| compound | functional | remark | result |
|---|---|---|---|
| t-ZrO2(001)/monoclinic Sr2B2O5(101) stack, fit 3 | r²SCAN+rVV10 | - | ideal work of separation 0.877 J m⁻²; shortest interatomic distance across the interface 2.00 Å; interface dipole 2.14 eV |
| CdBr2/HfSe3 vdW heterojunction | r²SCAN+rVV10 with HSE06 band edges | - | electron barrier from HfSe3 into CdBr2 1.09 eV |
| cubic SrTe(100)/rhombohedral TiNb3O6(11-20) stack | r²SCAN+rVV10 | - | ideal work of separation 0.723 J m⁻²; shortest interatomic distance across the interface 2.37 Å; interface dipole -0.308 eV |
| InP/MgSTe (Te fraction 0.1875) interface, (110) orientation, at the in-plane lattice constant of InP | HSE06 + SOC | this method failed a lab check: barrier for electrons | electron barrier from InP into MgS0.8125Te0.1875 0.831 eV |
| orthorhombic LaAsTe(100)/trigonal ThCu2P2(0001) stack | r²SCAN+rVV10 | - | ideal work of separation 0.869 J m⁻²; shortest interatomic distance across the interface 2.77 Å; interface dipole -1.98 eV |
| HfSeS/WSeS vdW heterojunction | HSE06 with r²SCAN's spin-orbit shift | - | calculated energy gap of WSeS 1.90 eV; calculated energy gap of HfSeS 1.41 eV |
| ZnCdTe (Zn fraction 0.125)/Zn0.5625Mg0.4375Se0.125Te0.875 interface, (001) orientation, at the in-plane lattice constant of Zn0.25Cd0.75Te | HSE06 + SOC | - | electron barrier from Zn0.125Cd0.875Te into Zn0.5625Mg0.4375Se0.125Te0.875 0.536 eV; hole barrier from Zn0.125Cd0.875Te into Zn0.5625Mg0.4375Se0.125Te0.875 0.234 eV; calculated energy gap of Zn0.125Cd0.875Te 1.30 eV; calculated energy gap of Zn0.5625Mg0.4375Se0.125Te0.875 2.07 eV |
| P4/nmm Ta2Se(001) on I4/mmm TiAl3(001) | r²SCAN+rVV10 | - | ideal work of separation 1.22 J m⁻²; shortest interatomic distance across the interface 2.46 Å; Φ(Ta2Se) − Φ(TiAl3) -0.537 eV |
| I41/amd YSi2(001) on P-4m2 AlInAs2(100) [zincblende (110)] | r²SCAN+rVV10 with HSE06 band edges | this method failed a lab check: a barrier's change between two metals on one substrate | n-type barrier height 0.894 eV; p-type barrier height 0.504 eV |
| hexagonal WSe2(0001)/orthorhombic PdF4(110) junction | r²SCAN+rVV10 with HSE06 band edges | - | hole barrier from WSe2 into PdF4 2.16 eV; electron barrier from PdF4 into WSe2 0.624 eV |
| columbite-type MgNb2O6(100)/anosovite-type Ta3N5(001) junction, fit 2 | r²SCAN+rVV10 with HSE06 band edges | - | hole barrier from MgNb2O6 into Ta3N5 -2.84 eV; electron barrier from Ta3N5 into MgNb2O6 0.106 eV |
| I4/mcm Co2B(211) on Pm-3m LuMg(100) | r²SCAN+rVV10 | - | ideal work of separation 3.93 J m⁻²; shortest interatomic distance across the interface 2.52 Å; Φ(Co2B) − Φ(LuMg) 1.71 eV |